Ru4MgY5 (space group P4/mmm) | r²SCAN | V_zz(Mg) -0.20 ×10²¹ V/m² | EFG asymmetry parameter η at the Mg site 0.00 | Mg quadrupolar coupling magnitude 0.980 MHz | max. NQR freq. (Mg) 0.294 MHz
HfCu3Se4 (space group P-43m) | r²SCAN | spectral reflectance R(λ) at 450 nm 23 % | spectral reflectance R(λ) at 550 nm 16 % | spectral reflectance R(λ) at 633 nm 16 % | spectral reflectance R(λ) at 650 nm 16 %
Fe2NpGe2 (space group C2/m) | r²SCAN | Np-projected spin moment magnitude from a calculation with spin-orbit coupling 3.55 Bohr magnetons | Fe-projected spin moment magnitude from a calculation with spin-orbit coupling 2.68 Bohr magnetons
Sr5SiSb2 (space group Pnma) | r²SCAN+rVV10 | B/G 1.43 | v_l 3.76 km/s | transverse sound velocity 2.26 km/s | mean sound speed 2.50 km/s | characteristic Debye temperature Θ 227 K | lower limit of lattice thermal conductivity 0.43 W/m-K
C19H13BrO3S (space group P-1) | r²SCAN+rVV10 | effective electron mass along a direction 4° from [010] 1.4 m₀ | electron effective mass m* along a direction tilted 6° from the reciprocal axis a* 3.4 m₀
ZnTi4GeN2 (space group P-6m2) | r²SCAN | ε″ (interband, 0.5 eV) 69 | ε″ (interband, 0.75 eV) 56 | ε″ (interband, 1 eV) 46 | ε″ (interband, 1.25 eV) 32 | ε″ (interband, 1.5 eV) 26 | ε″ (interband, 2 eV) 18
Ta2O3(SeO3)2 (space group P21/c) | r²SCAN | electron effective mass 5.40 m₀
CdRbCsBr4 (space group P2_1/m) | r²SCAN + SOC | spin splitting ΔE_VB 0.00 meV | valence-band spin-splitting constant 0.00 eV Å | conduction band spin-splitting energy 0.00 meV | conduction-band spin-splitting constant α 0.00 eV Å